Compound, Case, Method, Remark, Initial-state O 1s core-level shift (CLS) from the mean O binding energy in the defect-free film [eV], Change in the atom's initial-state O 1s binding energy on introducing the defect [eV]
amorphous InGaZnO4 of low density (5.53 g/cm³), "O atom (bonded to 2 In and 1 Zn; 3.02 Å from the defect) at an O vacancy holding one H (charge -1; as H on metal; the missing O was bonded to 1 In, 1 Ga and 2 Zn; nearest metals Ga at 1.9 Å, Zn at 2.0 Å, In at 2.2 Å, Zn at 2.7 Å and Ga at 3.5 Å)", r2SCAN, "not checked against measurements; a learned potential made the glass; it may ionize in a larger cell; metals trap two of the electrons, and in HSE06 such forms are almost never as stable as charge +1; without the cell's charged background, about 0.2 eV higher per unit of positive charge; with the core hole its sign may differ", -0.17, -0.25